First-principles data

Compound & Space group & System & Theory & avg. transverse strain ε$_T$ [%] \\
\hline
Al1 In4 P4 Sb1 & R3m & -1% uniaxial strain along [0001] & r²SCAN & 0.241 \\
Hf2 Pt2 S3 Se5 & P3m1 & -2% uniaxial strain along [1-100] & HSE06+D3 & 0.548 \\